First-principles data

We ran DFT-PBEsol on CoIr3Ge2 [P-6m2] and found that its calculated bandgap is 0.00 eV.
When Hg2Al3GaTe8 [C2] is calculated with DFT-HSE06, the calculated direct band gap is 1.876 eV.
When V₃Co₄Ge₂Si₂ [Immm, orthorhombic] is calculated with DFT-r2SCAN, the θD from elastic constants is 530.0 K.
We ran DFT-r2SCAN on InGaAs2 [P4/mmm] and found that its volume is 21.2 A^3/atom.
When B2 magnesia (at 8 GPa) is calculated with optB88-vdW, the electron effective mass m* is 0.27 m0.
Experimentally, Ga0.2In0.8Sb (alloy, F-43m) at ambient pressure has a band gap of 0.23 eV (polycrystal, 300 K, electrical and optical). We ran DFT-HSE06 on In4GaSb5 [R-3m] (at 3 GPa) and found that its calculated bandgap is 0.00 eV.
We ran rev-vdW-DF2 on ZrMo₃S₆Te₂ [P3m1, trigonal] and found that its DOS within ~0.4 eV of EF is 0.227 states/eV per atom.
We ran MACE-MPA-0 (machine-learned potential) on B₅N₃As₂ [Cm, monoclinic] (ε_biax = -1% in the (001) plane) (remark: doubtful: it relaxed to a cell whose proportions differ from the given one's by over 8%) and found that its volume is 8.6 A^3/atom.